Simulation summary

compound; case; method; remark; nuclear quadrupole coupling constant C_Q of ⁷¹Ga [MHz]
low-density a-InGaZnO₄ (ρ = 5.24 g/cm³); "Ga atom (bonded to 5 O; 2.04 Å from the defect) at an O vacancy holding one H (charge +1; as H on metal; the missing O was bonded to 2 In and 1 Ga; nearest metals In at 2.0 Å, Ga at 2.0 Å, In at 2.1 Å, Ga at 3.0 Å and In at 3.5 Å)"; HSE06 on r2SCAN geometries; "such values missed their lab check; a learned potential made the glass; the sign means little, as η is near 1"; -11.0